Task: estimate the PBE0-D3(BJ)//ωB97X-D3(BJ) result for dissociative electron capture by gaseous TaF(OH) to form the TaF⁻ anion and neutral OH (remark: not checked against measurements; a ground state's spin is unsure).
Answer: thermochemical onset at 0 K 4.90 eV

Task: estimate the RPBE result for Ag at the Σ3 STGB (boundary plane (111), tilt axis [1-10]) in bcc Mo (GB solute coverage = 1.45 atoms nm⁻²) (remark: the same calculation in r2SCAN missed its lab check).
Answer: most negative segregation energy among the sites, from the most stable site in bulk Mo (negative = attractive) -1.21 eV

Q: What does r2SCAN+rVV10//rev-vdW-DF2 give for the reaction HCN* → CN* + H* on Al-terminated θ-CuAl2(001) (remark: the same calculation in rev-vdW-DF2 missed its lab check; the surface itself rearranges)?
A: The ETS − EIS, with the adsorbed reactant as initial state is 0.78 eV and the transition-state level on the energy profile, with the gas-phase reactant as zero is -0.94 eV.

Q: What does LDA on rescaled PBEsol geometries give for the ledge along [1-10] on the (110)-oriented surface of W in Im-3m, No. 229 (one atomic layer in height, derived from (7 7 -2) without reconstruction, steps separated by terraces of width 11.1 Å) (remark: the same calculation in r2SCAN+rVV10 missed its lab check)?
A: The step energy per repeat unit along the edge is 1047 meV and the step energy per unit length is 235.7 meV/Å.